* aluminum tantalate (AlTaO₄) (space group P2/c): r²SCAN (remark: doubtful: it includes the strain energy of another functional's geometry) energy relative to the P-4m2 structure -227.8 meV/atom